First-principles data

* P-62m TaN(10-10) on P-3m1 La2O3(0001): r²SCAN+rVV10 d_min (film–substrate) 1.92 Å, interface dipole potential 1.16 eV
* L12 Ni3Si(100)/tetragonal Cu2ZnGeS4(001) stack: r²SCAN+rVV10 d_min (film–substrate) 2.13 Å, interface dipole potential 0.422 eV
* GaSe monolayer supported on Al(110): r²SCAN+rVV10 with HSE06 band edges (remark: this method failed a lab check: a barrier's change between two contacts, against spectra) n-type Schottky barrier 0.639 eV, p-type Schottky barrier 2.35 eV
* As4 Ca5 P4 (C2/m, no. 12): r²SCAN net magnetic moment μ 0.00 μB/atom